DFT results

r2SCAN meta-GGA run on CuAu4Si (#123) finished: interband ε_2 at 3 eV = 7.0, interband ε_2 at 5 eV = 4.7